Simulation summary

compound  symmetry  case  theory  remark  result
A-La2O3  -  chromium at the lanthanum position, net magnetization 5 μB (q = -2), 4 μB (q = -3)  HISS  one charge is never the lowest (negative U); the spin is unsure; it has rearranged away from the named sites; such values missed their lab check  vertical defect-to-conduction-band transition energy, initial charge -3 1.38 eV
β-Ga2O3  C2/m, monoclinic  zinc–hydrogen defect pair (Zn_Ga–H_i), on Ga bonded to 4 O at 1.84 Å on average, magnetization 1 μB per cell at charge +1 and 0 μB per cell at charge 0  HSE  the host also self-traps holes; such energies were too low in their lab check  E_abs for hole photoemission to the valence band from q = +1 (vertical) 2.00 eV
rutile TiO2  -  nickel at the titanium position, net magnetization 2 μB (q = +2), 1 μB (q = +1)  DD-r²SCAN  the same atoms are lower as another defect; the spin is unsure; one charge is never the lowest (negative U); depends on the cell's size; the host also self-traps holes; such values missed their lab check  E_abs for hole photoemission to the valence band from q = +2 (vertical) 1.52 eV
rutile GeO2  -  nitrogen at the oxygen position, spin state with total moment 0 μB for defect charge +5 and 1 μB for defect charge +4, metastable form of the defect at charge +4  HISS  it has rearranged away from the named sites; the same atoms are lower as another defect; an unsure charge correction; such values missed their lab check  vertical defect-to-conduction-band transition energy, initial charge +4 3.47 eV; Eem^vert (h⁺ capture, initial q = +4) 1.57 eV